LAK + Boltzmann transport with a constant mean free path run on LaPd5 [P6/mmm], r2SCAN structure (remark: not checked against measurements) finished: orbital magnetoresistance with the field perpendicular to the current (three-axis average, field × mean free path = 100 T nm) = 2.5 %, orbital magnetoresistance with the field perpendicular to the current (three-axis average, field × mean free path = 1000 T nm) = 52 %, orbital LMR at B × MFP = 100 T nm (mean of three axes) = 1.5 %, orbital LMR at B × MFP = 1000 T nm (mean of three axes) = 25 %
r2SCAN + Boltzmann transport with a constant mean free path run on NbBe3 [R-3m], r2SCAN structure (remark: not checked against measurements) finished: orbital magnetoresistance with the field perpendicular to the current (three-axis average, field × mean free path = 100 T nm) = 1.8 %, orbital magnetoresistance with the field perpendicular to the current (three-axis average, field × mean free path = 1000 T nm) = 60 %, orbital LMR at B × MFP = 100 T nm (mean of three axes) = 1.1 %, orbital LMR at B × MFP = 1000 T nm (mean of three axes) = 27 %
LAK + Boltzmann transport with a constant mean free path run on tetragonal Ga6La [P4/nbm, no. 125], r2SCAN-optimized geometry (remark: not checked against measurements) finished: orbital magnetoresistance with the field perpendicular to the current (three-axis average, field × mean free path = 100 T nm) = 4.3 %, orbital magnetoresistance with the field perpendicular to the current (three-axis average, field × mean free path = 1000 T nm) = 96 %, orbital LMR at B × MFP = 100 T nm (mean of three axes) = 0.43 %, orbital LMR at B × MFP = 1000 T nm (mean of three axes) = 4.6 %
r2SCAN + Boltzmann transport with a constant mean free path run on hexagonal Ni12P7Y2 [P-6, no. 174], r2SCAN-optimized geometry (remark: not checked against measurements) finished: orbital magnetoresistance with the field perpendicular to the current (three-axis average, field × mean free path = 100 T nm) = 2.2 %, orbital magnetoresistance with the field perpendicular to the current (three-axis average, field × mean free path = 1000 T nm) = 78 %, orbital LMR at B × MFP = 100 T nm (mean of three axes) = 1.0 %, orbital LMR at B × MFP = 1000 T nm (mean of three axes) = 23 %
LAK + Boltzmann transport with a constant mean free path run on B2 ScZn [Pm-3m], r2SCAN structure (remark: not checked against measurements) finished: orbital magnetoresistance with the field perpendicular to the current (three-axis average, field × mean free path = 100 T nm) = 0.86 %, orbital magnetoresistance with the field perpendicular to the current (three-axis average, field × mean free path = 1000 T nm) = 19 %, orbital LMR at B × MFP = 100 T nm (mean of three axes) = 0.18 %, orbital LMR at B × MFP = 1000 T nm (mean of three axes) = 3.5 %
HSE06 + Boltzmann transport with a constant mean free path run on L12 AlZr3, r2SCAN-optimized geometry (remark: not checked against measurements) finished: orbital magnetoresistance with the field perpendicular to the current (three-axis average, field × mean free path = 100 T nm) = 1.4 %, orbital magnetoresistance with the field perpendicular to the current (three-axis average, field × mean free path = 1000 T nm) = 36 %, orbital LMR at B × MFP = 100 T nm (mean of three axes) = 0.78 %, orbital LMR at B × MFP = 1000 T nm (mean of three axes) = 11 %
r2SCAN + SOC + Boltzmann transport with a constant mean free path run on SrTl2 [P63/mmc], r2SCAN structure (remark: not checked against measurements) finished: orbital magnetoresistance with the field perpendicular to the current (three-axis average, field × mean free path = 100 T nm) = 3.0 %, orbital magnetoresistance with the field perpendicular to the current (three-axis average, field × mean free path = 1000 T nm) = 130 %, orbital LMR at B × MFP = 100 T nm (mean of three axes) = 0.86 %, orbital LMR at B × MFP = 1000 T nm (mean of three axes) = 17 %
r2SCAN + Boltzmann transport with a constant mean free path run on La2Al2I [P63/mmc], r2SCAN structure (remark: not checked against measurements; without dispersion, so weakly bound layers or chains may lie too far apart) finished: orbital magnetoresistance with the field perpendicular to the current (three-axis average, field × mean free path = 100 T nm) = 0.53 %, orbital magnetoresistance with the field perpendicular to the current (three-axis average, field × mean free path = 1000 T nm) = 30 %, orbital LMR at B × MFP = 100 T nm (mean of three axes) = 0.41 %, orbital LMR at B × MFP = 1000 T nm (mean of three axes) = 12 %
HSE06 + Boltzmann transport with a constant mean free path run on cubic Pd3S4Y [Pm-3n, no. 223], r2SCAN-optimized geometry (remark: not checked against measurements) finished: orbital magnetoresistance with the field perpendicular to the current (three-axis average, field × mean free path = 100 T nm) = 3.1 %, orbital magnetoresistance with the field perpendicular to the current (three-axis average, field × mean free path = 1000 T nm) = 70 %, orbital LMR at B × MFP = 100 T nm (mean of three axes) = 1.7 %, orbital LMR at B × MFP = 1000 T nm (mean of three axes) = 17 %
r2SCAN + SOC + Boltzmann transport with a constant mean free path run on L21 AlHfPd2, r2SCAN-optimized geometry (remark: not checked against measurements; the lattice has imaginary phonons at 295 K in one or more functionals) finished: orbital magnetoresistance with the field perpendicular to the current (three-axis average, field × mean free path = 100 T nm) = 1.1 %, orbital magnetoresistance with the field perpendicular to the current (three-axis average, field × mean free path = 1000 T nm) = 41 %, orbital LMR at B × MFP = 100 T nm (mean of three axes) = 0.59 %, orbital LMR at B × MFP = 1000 T nm (mean of three axes) = 12 %
r2SCAN + SOC + Boltzmann transport with a constant mean free path run on Heusler ScCu2In [Fm-3m], r2SCAN structure (remark: not checked against measurements) finished: orbital magnetoresistance with the field perpendicular to the current (three-axis average, field × mean free path = 100 T nm) = 1.0 %, orbital magnetoresistance with the field perpendicular to the current (three-axis average, field × mean free path = 1000 T nm) = 44 %, orbital LMR at B × MFP = 100 T nm (mean of three axes) = 0.55 %, orbital LMR at B × MFP = 1000 T nm (mean of three axes) = 9.4 %
r2SCAN + Boltzmann transport with a constant mean free path run on alpha-strontium disilicide, r2SCAN-optimized geometry (remark: not checked against measurements; its Fermi surface is small, so slight doping could change this greatly; it has a gap, or nearly one, in some functional, so may be no metal) finished: orbital magnetoresistance with the field perpendicular to the current (three-axis average, field × mean free path = 100 T nm) = 5.5 %, orbital magnetoresistance with the field perpendicular to the current (three-axis average, field × mean free path = 1000 T nm) = 190 %, orbital LMR at B × MFP = 100 T nm (mean of three axes) = 0.66 %, orbital LMR at B × MFP = 1000 T nm (mean of three axes) = 5.9 %
HSE06 + Boltzmann transport with a constant mean free path run on hexagonal CGe3Mo5 [P63/mcm, no. 193], r2SCAN-optimized geometry (remark: not checked against measurements) finished: orbital magnetoresistance with the field perpendicular to the current (three-axis average, field × mean free path = 100 T nm) = 1.8 %, orbital magnetoresistance with the field perpendicular to the current (three-axis average, field × mean free path = 1000 T nm) = 62 %, orbital LMR at B × MFP = 100 T nm (mean of three axes) = 0.69 %, orbital LMR at B × MFP = 1000 T nm (mean of three axes) = 16 %
HSE06 + Boltzmann transport with a constant mean free path run on cubic HgY [Pm-3m, no. 221], r2SCAN-optimized geometry (remark: not checked against measurements) finished: orbital magnetoresistance with the field perpendicular to the current (three-axis average, field × mean free path = 100 T nm) = 1.1 %, orbital magnetoresistance with the field perpendicular to the current (three-axis average, field × mean free path = 1000 T nm) = 24 %, orbital LMR at B × MFP = 100 T nm (mean of three axes) = 0.19 %, orbital LMR at B × MFP = 1000 T nm (mean of three axes) = 3.9 %
PBEsol + Boltzmann transport with a constant mean free path run on covellite cupric sulfide [P63/mmc, no. 194], r2SCAN-optimized geometry (remark: not checked against measurements) finished: orbital magnetoresistance with the field perpendicular to the current (three-axis average, field × mean free path = 100 T nm) = 0.74 %, orbital magnetoresistance with the field perpendicular to the current (three-axis average, field × mean free path = 1000 T nm) = 27 %, orbital LMR at B × MFP = 100 T nm (mean of three axes) = 0.48 %, orbital LMR at B × MFP = 1000 T nm (mean of three axes) = 5.2 %
HSE06 + Boltzmann transport with a constant mean free path run on Nb3B4 [Immm], r2SCAN structure, axes a < b < c (remark: not checked against measurements) finished: orbital magnetoresistance with the field perpendicular to the current (three-axis average, field × mean free path = 100 T nm) = 1.7 %, orbital magnetoresistance with the field perpendicular to the current (three-axis average, field × mean free path = 1000 T nm) = 39 %, orbital LMR at B × MFP = 100 T nm (mean of three axes) = 0.96 %, orbital LMR at B × MFP = 1000 T nm (mean of three axes) = 18 %
HSE06 + Boltzmann transport with a constant mean free path run on hexagonal BaGeZn [P63/mmc, no. 194], r2SCAN-optimized geometry (remark: not checked against measurements) finished: orbital magnetoresistance with the field perpendicular to the current (three-axis average, field × mean free path = 100 T nm) = 1.5 %, orbital magnetoresistance with the field perpendicular to the current (three-axis average, field × mean free path = 1000 T nm) = 94 %, orbital LMR at B × MFP = 100 T nm (mean of three axes) = 0.12 %, orbital LMR at B × MFP = 1000 T nm (mean of three axes) = 3.5 %
r2SCAN + Boltzmann transport with a constant mean free path run on rhombohedral Al7Ca3Cu2 [R-3m, no. 166], r2SCAN-optimized geometry (remark: not checked against measurements) finished: orbital magnetoresistance with the field perpendicular to the current (three-axis average, field × mean free path = 100 T nm) = 2.6 %, orbital magnetoresistance with the field perpendicular to the current (three-axis average, field × mean free path = 1000 T nm) = 58 %, orbital LMR at B × MFP = 100 T nm (mean of three axes) = 1.0 %, orbital LMR at B × MFP = 1000 T nm (mean of three axes) = 18 %
PBEsol + Boltzmann transport with a constant mean free path run on fluorite-type AuGa2, r2SCAN-optimized geometry (remark: not checked against measurements) finished: orbital magnetoresistance with the field perpendicular to the current (three-axis average, field × mean free path = 100 T nm) = 0.73 %, orbital magnetoresistance with the field perpendicular to the current (three-axis average, field × mean free path = 1000 T nm) = 26 %, orbital LMR at B × MFP = 100 T nm (mean of three axes) = 0.51 %, orbital LMR at B × MFP = 1000 T nm (mean of three axes) = 16 %
PBEsol + Boltzmann transport with a constant mean free path run on orthorhombic Au3In3Sr [Pmmn, no. 59], crystal structure from r²SCAN, cell edges a, b, c in order of increasing length (remark: not checked against measurements) finished: orbital magnetoresistance with the field perpendicular to the current (three-axis average, field × mean free path = 100 T nm) = 4.7 %, orbital magnetoresistance with the field perpendicular to the current (three-axis average, field × mean free path = 1000 T nm) = 83 %, orbital LMR at B × MFP = 100 T nm (mean of three axes) = 2.8 %, orbital LMR at B × MFP = 1000 T nm (mean of three axes) = 32 %
LAK + Boltzmann transport with a constant mean free path run on YZnSn2 [P4/nmm], r2SCAN structure (remark: not checked against measurements) finished: orbital magnetoresistance with the field perpendicular to the current (three-axis average, field × mean free path = 100 T nm) = 2.8 %, orbital magnetoresistance with the field perpendicular to the current (three-axis average, field × mean free path = 1000 T nm) = 71 %, orbital LMR at B × MFP = 100 T nm (mean of three axes) = 1.8 %, orbital LMR at B × MFP = 1000 T nm (mean of three axes) = 37 %
LAK + Boltzmann transport with a constant mean free path run on tetragonal LaOsSi3 [I4mm, no. 107], r2SCAN-optimized geometry (remark: not checked against measurements) finished: orbital magnetoresistance with the field perpendicular to the current (three-axis average, field × mean free path = 100 T nm) = 0.61 %, orbital magnetoresistance with the field perpendicular to the current (three-axis average, field × mean free path = 1000 T nm) = 24 %, orbital LMR at B × MFP = 100 T nm (mean of three axes) = 0.20 %, orbital LMR at B × MFP = 1000 T nm (mean of three axes) = 6.5 %
r2SCAN + Boltzmann transport with a constant mean free path run on La7Ir3 [P63mc], r2SCAN structure (remark: not checked against measurements) finished: orbital magnetoresistance with the field perpendicular to the current (three-axis average, field × mean free path = 100 T nm) = 7.0 %, orbital magnetoresistance with the field perpendicular to the current (three-axis average, field × mean free path = 1000 T nm) = 150 %, orbital LMR at B × MFP = 100 T nm (mean of three axes) = 2.6 %, orbital LMR at B × MFP = 1000 T nm (mean of three axes) = 34 %
LAK + Boltzmann transport with a constant mean free path run on orthorhombic InLu2Ni2 [Cmmm, no. 65], r2SCAN-relaxed structure, c < a < b (remark: not checked against measurements) finished: orbital magnetoresistance with the field perpendicular to the current (three-axis average, field × mean free path = 100 T nm) = 2.0 %, orbital magnetoresistance with the field perpendicular to the current (three-axis average, field × mean free path = 1000 T nm) = 48 %, orbital LMR at B × MFP = 100 T nm (mean of three axes) = 0.73 %, orbital LMR at B × MFP = 1000 T nm (mean of three axes) = 15 %